Computed values

Within r2SCAN, EuHg$_{2}$In in Fm$\bar{3}$m is found to have a Drude plasma frequency of 5.18 eV, a Fermi velocity v$_{F}$ (rms) of 7.65 ×10⁵ m/s and an interconnect figure of merit ρλ of 14.7 ×10⁻¹⁶ Ω m².
Within r2SCAN, ScMg$_{2}$Sn$_{2}$ in Cmcm is found to have a rigidity modulus of 38.4 GPa, a Young's modulus of 94.5 GPa, a Poisson's ratio of 0.23, a crystal density of 4.83 g/cm^3, a bulk modulus (K) of 57.9 GPa and an A^U of 0.21.
Y$_{3}$RuIn$_{3}$Si$_{2}$ in P$\bar{6}$2m was studied in r2SCAN, where its nearest-neighbour In–Si distance equals 2.79 Å, its nearest-neighbour Ru–In distance equals 2.79 Å and its nearest-neighbour Y–Ru distance equals 2.95 Å.
zinc molybdate in C2/m was studied in r2SCAN, where its effective mass of electrons at an angle of 21° to the crystallographic c axis equals 2.2 m₀, its electron effective mass m$_{e}$* along the b direction equals 3.1 m₀ and its effective mass of electrons in the [101] direction equals 14 m₀.